Simulation summary

At the transition-state theory on rev-vdW-DF2//r2SCAN+rVV10 level, the reaction HfCl4 → HfCl3* + Cl* at a full inhibitor layer of acetic acid (bound by AcOH → C2H3O2* + H*; 3.2 per nm²) on bare C54-TiSi2(001) (1.57 nm² cell, gas at 10 Pa) (remark: not checked against measurements; from a constrained structure, not a true saddle; the slab has a lower form; with estimated vibrations) shows an Arrhenius activation energy for reaction from the adsorbed state (250 °C) of 0.56 eV, a log10 of the forward rate constant from the adsorbed state (s⁻¹) at 250 °C of 7.7, a log10(k_−1/s⁻¹) for the reverse step at 250 °C of 9.9 and a log10 of the forward rate per site in s⁻¹ at 250 °C, ignoring the reverse reaction of 4.1.

At the r2SCAN-D4/SMD//B3LYP-D4 level, CH3C(O)OOH + SiF(GeH3)3 → CH3COOH + SiF(GeH3)2(OGeH3) (in water) (undissociated species, c = 1 mol/L, pure H2O as implicit solvent only) (remark: checked against only a few measurements) shows a free energy of reaction ΔGr (T = 25 °C) of -431.9 kJ mol⁻¹.

According to HSE06-D3//r2SCAN+rVV10, Sn(NMe2)4 adsorbed on α-quartz SiO2(0001) with 9.7 geminal silanols per nm² (adsorbed without dissociation, 0.70/nm²) (remark: the same calculation in r2SCAN+rVV10 missed its lab check; at best metastable, as a reacted form is lower in r2SCAN+rVV10) has an Ead (negative values indicate attraction to the surface) of -0.96 eV.

According to r²SCAN, an O self-interstitial adjacent to Hf replacing In (O_i–Hf_In) in bixbyite indium oxide (charge state -1, at the In site coordinated by 6 O at 2.13–2.23 Å) (remark: such values missed their lab check, which had only other elements) has an In 3d BE shift vs. the defect-free crystal in the initial-state approximation (single atom 2.8 Å from the defect centre, 3rd highest in value of 3 environments at this distance) of -0.56 eV, an initial-state ΔEB(In 3d) w.r.t. perfect crystal (one atom at r = 2.8 Å from defect center, 2nd highest value of 3 site types at this r) of -0.50 eV, an initial-state In 3d BE shift vs. pristine bulk (one atom at 2.8 Å from the defect center, highest-valued of 3 distinct environments there) of -0.18 eV and an In 3d binding energy shift relative to defect-free bulk in the initial-state approximation (single atom 3.5 Å from the defect centre) of -0.29 eV.